Computed values

Cu3In2GaSe6 (C2), Ir on Cu's site; the study of a defect (r2SCAN, along one configuration coordinate); width of the defect's emission band at half its height, at 300 K: 0.28 eV; defect's Huang-Rhys factor: 24.4
cubic MgF2 (Pa-3), N atom occupying a F lattice site; the study of a defect (r2SCAN, along one configuration coordinate); width of the defect's emission band at half its height, at 300 K: 0.87 eV; defect's Huang-Rhys factor: 38.2
tetragonal VLaO4, Rh atom occupying a vanadium lattice site; the study of a defect (r2SCAN, along one configuration coordinate); width of the defect's emission band at half its height, at 300 K: 0.62 eV; defect's Huang-Rhys factor: 9.9
rhombohedral NbTaLi2O6 (R3), Pb atom occupying a Ta lattice site; the study of a defect (r2SCAN, along one configuration coordinate); width of the defect's emission band at half its height, at 300 K: 0.69 eV; defect's Huang-Rhys factor: 21.7
zircon-type VScO4, Ca atom occupying a Sc lattice site; the study of a defect (r2SCAN, along one configuration coordinate); width of the defect's emission band at half its height, at 300 K: 0.67 eV; defect's Huang-Rhys factor: 15.4
rhombohedral MoSr3O6 (R-3), W atom occupying a Mo lattice site; the study of a defect (r2SCAN, along one configuration coordinate); width of the defect's emission band at half its height, at 300 K: 0.72 eV; defect's Huang-Rhys factor: 27.1
monoclinic ZnCu2SiTe3S (Cm), Cr atom occupying a Si lattice site; the study of a defect (r2SCAN, along one configuration coordinate); width of the defect's emission band at half its height, at 300 K: 0.17 eV
orthorhombic Sb3AsS6 (Pmc21), Ni atom occupying a Sb lattice site; the study of a defect (r2SCAN+rVV10, along one configuration coordinate); width of the defect's emission band at half its height, at 300 K: 0.30 eV; defect's Huang-Rhys factor: 5.5
β-GeS2 (P21/c), Ga on Ge's site; the study of a defect (r2SCAN+rVV10, along one configuration coordinate); width of the defect's emission band at half its height, at 300 K: 0.37 eV; defect's Huang-Rhys factor: 12.8
monoclinic Nb3LiO8 (P21/c), W atom occupying a Nb lattice site; the study of a defect (r2SCAN, along one configuration coordinate); width of the defect's emission band at half its height, at 300 K: 0.65 eV; defect's Huang-Rhys factor: 9.6
monoclinic Ga3Cu3Te4Se2 (C2), Ta atom occupying a Cu lattice site; the study of a defect (r2SCAN+rVV10, along one configuration coordinate); width of the defect's emission band at half its height, at 300 K: 0.22 eV; defect's Huang-Rhys factor: 10.3
monoclinic HgCu2GeSeS3 (Cm), Ti atom occupying a Cu lattice site; the study of a defect (r2SCAN, along one configuration coordinate); width of the defect's emission band at half its height, at 300 K: 0.26 eV; defect's Huang-Rhys factor: 7.5
monoclinic V2MgO6 (C2/m), Ni atom occupying a Mg lattice site; the study of a defect (r2SCAN, along one configuration coordinate); width of the defect's emission band at half its height, at 300 K: 0.61 eV; defect's Huang-Rhys factor: 9.0
α-Si3N4, Ga atom occupying a Si lattice site; the study of a defect (r2SCAN, along one configuration coordinate); width of the defect's emission band at half its height, at 300 K: 0.63 eV; defect's Huang-Rhys factor: 8.4
tetragonal Al2CS (I-42d), Pt atom occupying an Al lattice site; the study of a defect (r2SCAN, along one configuration coordinate); width of the defect's emission band at half its height, at 300 K: 0.51 eV; defect's Huang-Rhys factor: 4.7
Cu2InAlTe4 (I-4), Co on Cu's site; the study of a defect (r2SCAN+rVV10, along one configuration coordinate); width of the defect's emission band at half its height, at 300 K: 0.33 eV; defect's Huang-Rhys factor: 38.7
Mg3V2O8 (Cmce), P on O's site; the study of a defect (r2SCAN, along one configuration coordinate); width of the defect's emission band at half its height, at 300 K: 0.63 eV; defect's Huang-Rhys factor: 17.2
rhombohedral C60 polymer (C), Ge on a lattice site; the study of a defect (r2SCAN+rVV10, along one configuration coordinate); width of the defect's emission band at half its height, at 300 K: 0.28 eV; defect's Huang-Rhys factor: 2.6
CO2 (Pa-3), Be on C's site; the study of a defect (r2SCAN+rVV10, along one configuration coordinate) (remark: relaxed again to a volume 8% smaller than its try's); width of the defect's emission band at half its height, at 300 K: 0.91 eV; defect's Huang-Rhys factor: 9.5
monoclinic Al2Cu2Se3S (C2), Mn atom occupying an Al lattice site; the study of a defect (r2SCAN, along one configuration coordinate); width of the defect's emission band at half its height, at 300 K: 0.15 eV
rhombohedral InZnAsSe (R3m), Sn atom occupying an As lattice site; the study of a defect (r2SCAN+rVV10, along one configuration coordinate); width of the defect's emission band at half its height, at 300 K: 0.23 eV; defect's Huang-Rhys factor: 9.8
YAM (Al2Y4O9), Co atom occupying an Al lattice site; the study of a defect (r2SCAN, along one configuration coordinate); width of the defect's emission band at half its height, at 300 K: 0.68 eV; defect's Huang-Rhys factor: 15.3
triclinic Sb8Se9S3 (P-1), Cr atom occupying a Sb lattice site; the study of a defect (r2SCAN+rVV10, along one configuration coordinate); width of the defect's emission band at half its height, at 300 K: 0.37 eV; defect's Huang-Rhys factor: 17.2
tetragonal Y2Ba3O6 (I4/mmm), Co atom occupying an Y lattice site; the study of a defect (r2SCAN, along one configuration coordinate); width of the defect's emission band at half its height, at 300 K: 0.65 eV; defect's Huang-Rhys factor: 21.5
orthorhombic Ag2S3 (Fdd2), Bi atom occupying a S lattice site; the study of a defect (r2SCAN+rVV10, along one configuration coordinate); width of the defect's emission band at half its height, at 300 K: 0.22 eV; defect's Huang-Rhys factor: 7.8
tetragonal YOF (P4/nmm), C atom occupying an O lattice site; the study of a defect (r2SCAN, along one configuration coordinate); width of the defect's emission band at half its height, at 300 K: 0.78 eV; defect's Huang-Rhys factor: 18.5
monoclinic HfO2 (P21/c), La atom occupying a Hf lattice site; the study of a defect (r2SCAN, along one configuration coordinate); width of the defect's emission band at half its height, at 300 K: 0.69 eV; defect's Huang-Rhys factor: 22.7
ZrO2 (Pca21), Sb on Zr's site; the study of a defect (r2SCAN, along one configuration coordinate); width of the defect's emission band at half its height, at 300 K: 0.63 eV; defect's Huang-Rhys factor: 15.1
orthorhombic Zn3HgSe4 (Pmn21), Au atom occupying a Zn lattice site; the study of a defect (r2SCAN+rVV10, along one configuration coordinate); width of the defect's emission band at half its height, at 300 K: 0.23 eV; defect's Huang-Rhys factor: 8.3
Cd7ZnTe8 (F-43m), Sn on Te's site; the study of a defect (r2SCAN+rVV10, along one configuration coordinate); width of the defect's emission band at half its height, at 300 K: 0.28 eV; defect's Huang-Rhys factor: 26.6
monoclinic Cd2Mg2TeSe3 (C2), In atom occupying a Cd lattice site; the study of a defect (r2SCAN+rVV10, along one configuration coordinate); width of the defect's emission band at half its height, at 300 K: 0.46 eV; defect's Huang-Rhys factor: 37.4
c-BN, Cu atom occupying a B lattice site; the study of a defect (r2SCAN, along one configuration coordinate); width of the defect's emission band at half its height, at 300 K: 0.53 eV; defect's Huang-Rhys factor: 3.6